{"formula": "In4AlNSb4", "sg": "R3m, no. 160", "xc": "r²SCAN", "calculated density [g cm⁻³]": 5.497, "nearest-neighbor distance averaged over all atoms [angstrom]": 2.559, "a-axis length [angstrom]": 4.388, "cell length c [angstrom]": 53.65, "average N-site bond length (first coordination sphere) [angstrom]": 1.849}